DFT results

Formula	Symmetry	System	Method	Remark	Binding energy of interstitial hydrogen to the vacancy excluding ZPE (positive for attraction) [eV]	Trapping energy of interstitial hydrogen at the vacancy (positive if trapping is favourable, including r2SCAN zero-point energy) [eV]
WSi2	I4/mmm	H trapped at a vacancy of W, H next to 1 Si	RPBE on rescaled r2SCAN geometries	not checked against measurements	0.68	0.72